First-principles data

r2SCAN meta-GGA predicts that Y2Pd3Ge4 (space group Cmce) has a first-neighbor distance r(Pd–Ge) of 2.51 Å and a first-neighbor distance r(Y–Ge) of 3.02 Å.
r2SCAN+rVV10 gives C14H14Cl2N4Zn (space group P21) a first-neighbor distance r(C–H) of 1.08 Å, a first-neighbor distance r(C–N) of 1.34 Å, a first-neighbor distance r(C–C) of 1.38 Å, a first-neighbor distance r(Zn–N) of 2.01 Å and a first-neighbor distance r(Zn–Cl) of 2.24 Å.
r2SCAN+rVV10 gives C₁₄H₁₃AuClN₃ (space group P1̄) a first-neighbor distance r(H–C) of 1.08 Å, a first-neighbor distance r(N–C) of 1.33 Å, a first-neighbor distance r(Au–C) of 1.97 Å and a first-neighbor distance r(Au–Cl) of 2.31 Å.
r2SCAN+rVV10 gives sodium bismuth selenide (Na₈Bi₂Se) (space group Immm) a first-neighbor distance r(Na–Se) of 2.87 Å, a first-neighbor distance r(Na–Na) of 3.11 Å and a first-neighbor distance r(Na–Bi) of 3.22 Å.
r2SCAN meta-GGA predicts that the Sr-Ru-Ga compound Sr₂RuGa₃ (space group P6₃/mmc) has a first-neighbor distance r(Ga–Ga) of 2.63 Å, a first-neighbor distance r(Ru–Ga) of 2.66 Å and a first-neighbor distance r(Sr–Ga) of 3.21 Å.
r2SCAN meta-GGA gives dysprosium ruthenium germanide (Dy₂Ru₃Ge₅) (space group Ibam) a first-neighbor distance r(Ru–Ge) of 2.40 Å and a first-neighbor distance r(Dy–Ge) of 2.97 Å.
r2SCAN+rVV10 predicts that KSeCN (space group P2₁/c) has a first-neighbor distance r(C–N) of 1.17 Å, a first-neighbor distance r(C–Se) of 1.79 Å and a first-neighbor distance r(K–N) of 2.79 Å.
r2SCAN meta-GGA gives the Ti-Ru-Cu compound Ti₂RuCu (space group P4/mmm) a first-neighbor distance r(Ti–Cu) of 2.65 Å and a first-neighbor distance r(Ti–Ru) of 2.65 Å.
r2SCAN meta-GGA predicts that the La-Pd-Ga-Al compound LaPdGaAl₂ (space group Imm2) has a first-neighbor distance r(Pd–Al) of 2.47 Å, a first-neighbor distance r(Pd–Ga) of 2.54 Å and a first-neighbor distance r(La–Al) of 3.25 Å.
r2SCAN meta-GGA predicts that the Y-Fe-Co compound Y₂Fe₅Co₁₂ (space group R3̄m) has a first-neighbor distance r(Fe–Fe) of 2.33 Å, a first-neighbor distance r(Fe–Co) of 2.39 Å and a first-neighbor distance r(Y–Co) of 2.99 Å.
r2SCAN meta-GGA predicts that YNbFe2 (space group P4/mmm) has a first-neighbor distance r(Fe–Fe) of 2.54 Å, a first-neighbor distance r(Nb–Fe) of 2.65 Å and a first-neighbor distance r(Y–Fe) of 3.10 Å.
r2SCAN+rVV10 gives La2AgBi4 (space group P-4m2) a first-neighbor distance r(Ag–Bi) of 2.82 Å, a first-neighbor distance r(Bi–Bi) of 3.28 Å and a first-neighbor distance r(La–Ag) of 3.31 Å.
r2SCAN+rVV10 predicts that NH₄VO₂(HPO₄) (space group Pca2₁) has a first-neighbor distance r(H–O) of 1.01 Å, a first-neighbor distance r(N–H) of 1.03 Å, a first-neighbor distance r(P–O) of 1.51 Å and a first-neighbor distance r(V–O) of 1.59 Å.
r2SCAN meta-GGA gives K₂Pt(NO₂)₄Cl₂ (space group P2₁/c) a first-neighbor distance r(N–O) of 1.22 Å, a first-neighbor distance r(Pt–N) of 2.08 Å, a first-neighbor distance r(Pt–Cl) of 2.34 Å and a first-neighbor distance r(K–O) of 2.74 Å.
r2SCAN meta-GGA gives yttrium aluminum silicide (Y₄AlSi₃) (space group Pmm2) a first-neighbor distance r(Si–Si) of 2.52 Å, a first-neighbor distance r(Al–Si) of 2.53 Å, a first-neighbor distance r(Y–Si) of 2.99 Å and a first-neighbor distance r(Y–Al) of 3.01 Å.
r2SCAN meta-GGA predicts that Rh₈SbTe₂ (space group Immm) has a first-neighbor distance r(Rh–Te) of 2.63 Å, a first-neighbor distance r(Rh–Rh) of 2.73 Å and a first-neighbor distance r(Rh–Sb) of 2.74 Å.